Calculated properties

Compound	Case	Functional	Remark	Adsorption energy of the reactant before it reacts (negative values mean binding) [eV]	ΔE_rxn from the separated reactants to the product [eV]
Si(001)-(2×1) with SB steps having rebonded edges and H passivation away from the reaction site	reaction Si4H10(g) → Si2H5* + Si2H5* (dissociative adsorption) at two neighbouring rebonded atoms at a step's foot (bare Si and bare Si), in-plane supercell area 4.73 nm²	rev-vdW-DF2//r2SCAN+rVV10	not checked against measurements	-0.94	-2.82